Calculated properties

The Vac_Si–Vac_C center in beta-SiC (3C polytype, charge +1, spin 3/2, about C3v symmetry, nucleus: C with 4 Si at 1.88 to 1.89 Å, 2.92 Å from the atom with the most spin, mean of 3 alike) was studied in HSE06 (remark: a state with opposed spins is lower; not HSE06's ground state), where its smallest-magnitude principal value of the ¹³C hyperfine tensor equals 4.40 MHz, its principal ¹³C hyperfine coupling constant of intermediate magnitude equals 4.45 MHz, its ¹³C hyperfine tensor eigenvalue with the largest absolute value equals 9.03 MHz and its core spin-polarisation contribution to the ¹³C Fermi contact term equals -1.45 MHz.

Within optB88-vdW//rev-vdW-DF2, the reaction SiCl2N(CH3)2* → N(CH3)2* + SiCl2* on Si-terminated PtSi(011) (axes b < a < c) (remark: the same calculation in rev-vdW-DF2 missed its lab check) is found to have an intrinsic activation energy of the surface step, from the adsorbed reactant of 0.67 eV.

Within r²SCAN+rVV10, the reaction SiMe3(NHSiMe3) → hmds* + H* (by N-H scission; SiMe3(NHSiMe3) = hexamethyldisilazane) on clean W(110) (supercell area of 1.13 nm²) (remark: this method missed its lab check on barriers) is found to have a ΔE‡ (from the adsorbed state) of 0.70 eV and a transition-state energy relative to the separated reactants of -0.32 eV.

Within r²SCAN+rVV10, BuSH adsorbed on TiN(111), with a full layer of O in the places of the next N (1.08 intact molecules per nm²) (remark: an idealized termination) is found to have a shortest bond from adsorbate S to surface Ti of 2.68 angstrom.

N on O's site in alpha-Al2O3 in R-3c (charge -1, no free-carrier scattering, 1e20 defects/cm³) was studied in r²SCAN + T-matrix and Boltzmann transport (remark: this method missed its lab check on dopants that give free carriers), where its avg. phonon-defect scattering rate (ΔM only, f = 2 THz) equals 0.00037 ns⁻¹, its avg. phonon-defect scattering rate (ΔM only, f = 3 THz) equals 0.0018 ns⁻¹, its avg. phonon-defect scattering rate (ΔM only, f = 4 THz) equals 0.0058 ns⁻¹, its avg. phonon-defect scattering rate (ΔM only, f = 6 THz) equals 0.030 ns⁻¹, its avg. phonon-defect scattering rate (ΔM only, f = 8 THz) equals 0.075 ns⁻¹ and its avg. phonon-defect scattering rate (ΔM only, f = 12 THz) equals 2.1 ns⁻¹.

Within LDA, La-doped wurtzite Al0.67Sc0.33N with La on 8.33% of cation sites ((0001) epitaxial film, +3% biaxial strain, alloy modeled by one Al28Sc16La4N48 SQS) (remark: the same calculation in HSE06 missed its lab check) is found to have a calculated energy gap (counting any defect levels) of 2.26 eV.

Within scalar-relativistic LDA, a free pair of neutral silver and cadmium atoms (lowest-energy state found, with respect to the isolated atoms) (remark: not checked against measurements) is found to have an interaction energy ΔE_int at 1.4 Å of 45.47 eV, an interaction energy ΔE_int at 1.5 Å of 28.95 eV, an interaction energy ΔE_int at 1.6 Å of 18.19 eV, an interaction energy ΔE_int at 1.8 Å of 6.658 eV, an interaction energy ΔE_int at 2 Å of 1.846 eV and an interaction energy ΔE_int at 2.2 Å of -0.070 eV.

Within r2SCAN, a Vac_O center in rock salt MgO (lowest formation energy configuration for each q) (remark: the supercell may bias an open shell's anisotropy; not checked against measurements) is found to have a strain derivative of the defect formation energy, dE_f/dε, for biaxial tension in the (001) plane, q = +1, EF at the VBM of -39 meV/% and a ∂E_form/∂ε for [110] uniaxial loading with free lateral relaxation, tensile strain positive, charge +1, Fermi energy at the VBM of -18 meV/%.